compound	case	theory	d(W–C) for the bond broken by the reaction [Å]	W–C Mayer BO (bond cleaved in the reaction)	d(H–Br) for the bond broken by the reaction [Å]	H–Br Mayer BO (bond cleaved in the reaction)	W-Br bond distance (bond that forms during the reaction) [Å]	W-Br Mayer bond order (bond formed by the reaction)
product complex of the gas-phase protolysis WH2Cp2 + HBr → WH2CpBr + CpH	singlet	ωB97X-D3(BJ)	2.21	2.46	4.42	0.00	2.61	0.85